Al2In2AsSb3 (Cmm2) by PBEsol => D_calc 5.002 g/cm^3, average nearest-neighbor distance 2.613 Å, length of lattice vector a 8.775 Å, b lattice parameter 8.807 Å, unit-cell parameter c 6.218 Å, average distance between In and its 4 nearest neighbours 2.759 Å
Hf₃ZrSi₄Se₄ (I4mm) by PBEsol => D_calc 8.199 g/cm^3, average nearest-neighbor distance 2.653 Å, length of lattice vector a 5.028 Å, unit-cell parameter c 16.90 Å, average distance between Zr and its 9 nearest neighbours 2.798 Å, average distance between Hf and its 9 nearest neighbours 2.791 Å